Task: estimate the PBEsol result for Mn at the Fe position (MnFe) in Fe1 K1 O2 (space group I-42d, no. 122) (site fraction 1/8).
Answer: net spin moment of the cell 1 μB and largest spin moment on one atom 3.266 μB

Q: What does HSE06 give for the (001) surface of HfGe (space group Fm-3m) (21.5 Å film)?
A: The density of states within about 0.2 eV of the Fermi level is 0.159 states/eV per atom.

Q: What does r2SCAN give for Cl at the N position (ClN) (next to 4 Nb, 1 Ti and 1 Zr) in N4 Nb1 Ti1 Zr2 (space group P4mm, no. 99) (site fraction 1/16)?
A: The density of states within about 0.4 eV of the Fermi level is 0.407 states/eV per atom.

Q: What does PBEsol give for Au1 Ba1 Ni1 P1 (100) (space group P4/nmm, no. 129) (film thickness 3.9 Å)?
A: The ionization potential is 4.56 eV.

Task: estimate the HSE06 result for Au2 Ca2 Ga1 Mg3 (010) (space group Cm, no. 8) (film thickness 10.9 Å) (remark: doubtful).
Answer: density of states within about 0.2 eV of the Fermi level 0.445 states/eV per atom

Q: What does MACE-MPA-0 (machine-learned potential) give for Cu2 Ni7 (space group P-62m, no. 189)?
A: The lowest optical phonon at the zone centre (negative if imaginary) is 56.08 cm⁻¹.

Q: What does PBEsol give for Lu at the Ti position (LuTi) in columbite TiO2 (site fraction 1/16) (remark: doubtful)?
A: The net spin moment of the cell is 0.213 μB and the largest spin moment on one atom is 0.013 μB.

Q: What does r2SCAN give for Ge at the Bi position (GeBi) in Bi1 O2 Y2 (space group I4/mmm, no. 139) (site fraction 1/5)?
A: The substitution energy is 1.19 eV.

Task: estimate the PET-MAD-S 1.6 (machine-learned potential) result for the (110) surface of InAu2Sb (space group P4/mmm) (5.6 Å film).
Answer: surface energy 0.45 J/m²

Task: estimate the PET-OMat-S (machine-learned potential) result for Ca1 Cu1 Ru1 Sr1 Zn6 (space group Cm, no. 8).
Answer: formation energy -0.14 eV per atom

Task: estimate the HSE06+D3(BJ) result for Cd at the Nb position (CdNb) (site 3 of 3) in 4H-NbSe2 (space group P-6m2, no. 187) (site fraction 1/12) (remark: doubtful: it includes the strain energy of another functional's geometry).
Answer: substitution energy 3.60 eV

Task: estimate the HSE06 result for Bi at the Si position (BiSi) in HP3-SiS2 (site fraction 1/16).
Answer: substitution energy 2.90 eV

Q: What does r²SCAN+SOC give for Cu1 P1 Y1 (space group I4_1md, no. 109)?
A: The formation energy is -1.16 eV per atom.

Task: estimate the LDA result for a neutral Te-on-Cd antisite defect (TeCd) (next to 2 Se and 2 Te) in Cd4 Se1 Te4 Zn1 (space group I-4m2, no. 119) (30-site supercell) (remark: doubtful: the moment doesn't fit the electron count, so bands are partly filled on this k-mesh).
Answer: net spin moment of the cell 1.747 μB and largest spin moment on one atom 0.884 μB

Task: estimate the r²SCAN+rVV10+SOC result for Y5Sc4Rh4 (space group I4/m).
Answer: density of states within about 0.4 eV of the Fermi level 0.936 states/eV per atom

Q: What does r2SCAN give for Ag1 In4 Mg5 (space group P4/mmm, no. 123)?
A: The volume is 21.8 Å³ per atom.

Q: What does HSE06 give for Cu at the Pd position (CuPd) (site 1 of 3) in P3 Pd4 Sr2 Zn1 (space group P-4m2, no. 115) (site fraction 1/16)?
A: The density of states within about 0.4 eV of the Fermi level is 0.344 states/eV per atom.

Q: What does PBEsol give for CdHgZn2Te2Se2 (space group Pm) (remark: doubtful: the gap is so narrow that the bands may be inverted)?
A: The hole mass (harmonic mean over directions) is 0.087 m_e.

Q: What does SevenNet-0 (machine-learned potential) give for the neutral Mo vacancy (VMo) (next to 2 Mo and 6 Ta) in Mo5 Ta2 (space group R-3m, no. 166) (28-atom cell, Ta-rich growth conditions)?
A: The formation energy is 1.72 eV.

Q: What does PBEsol give for half-Heusler YbPtSb (110) (film thickness 4.6 Å)?
A: The work function is 3.34 eV.

Task: estimate the LDA result for Br6 Cs1 K4 Rb1 (space group C2/m, no. 12).
Answer: hole mass (harmonic mean over directions) 1.303 m_e and energy of mixing from CsK2Br3 and RbK2Br3 in the P-3m1 structure 1.648 meV/atom

Task: estimate the r²SCAN+rVV10 result for Mo3 S5 Se5 Ti2 (space group Cm, no. 8).
Answer: mean distance from Mo to its 6 nearest neighbours 2.515 Å

Q: What does HISS give for the (11-20) surface of Cd2HgSSe2 (space group P3m1) (4.3 Å film)?
A: The theoretical smallest direct gap is 2.834 eV.

Task: estimate the r2SCAN result for Cu1 Ir1 S2 (100) (space group C2/m, no. 12) (film thickness 11.7 Å).
Answer: surface energy 0.97 J/m²

Q: What does PBEsol give for Ga at the Zn position (GaZn) (site 1 of 3) in Cu6 S8 Se4 Sn3 Zn3 (space group Cm, no. 8) (site fraction 1/6)?
A: The substitution energy is 0.47 eV.

Q: What does PET-OMat-S (machine-learned potential) give for Cr4 Mo3 (space group I4/mmm, no. 139)?
A: The formation energy is 0.09 eV per atom.

Q: What does HSE06 give for Bi at the Ge position (BiGe) in Ge1 Mo1 Si1 Ti1 (space group Pmm2, no. 25) (site fraction 1/8)?
A: The density of states within about 0.4 eV of the Fermi level is 0.440 states/eV per atom.

Q: What does TM give for Sb at the Sn position (SbSn) (site 2 of 2) in Hf1 Nb1 S8 Sn2 (space group P3m1, no. 156) (site fraction 1/6) (remark: doubtful: it includes the strain energy of another functional's geometry)?
A: The substitution energy is 1.16 eV.

Q: What does PBEsol give for the (100) surface of Sc2MoGa5 (space group I4mm) (12.3 Å film)?
A: The density of states within about 0.2 eV of the Fermi level is 0.587 states/eV per atom.

Task: estimate the r²SCAN+rVV10 result for Fe1 Ir4 Ru4 (100) (space group I4/mmm, no. 139) (film thickness 8.0 Å).
Answer: density of states within about 0.2 eV of the Fermi level 1.090 states/eV per atom, spin polarisation near the Fermi level -7.85 % and largest spin moment on one atom 3.200 μB

Q: What does r2SCAN give for Ga substituting for B in SrB2C2 (space group I4/mcm) (1 in 16)?
A: The lattice constant a is 5.475 Å, the lattice constant c is 8.158 Å, the mean distance from the doped site to its 3 nearest neighbours is 1.843 Å and the change in volume per atom is 3.167 %.

Q: What does r2SCAN give for the (110) surface of Ti3Fe4Ga (space group P4/mmm) (10.3 Å film) (remark: doubtful)?
A: The work function is 4.51 eV.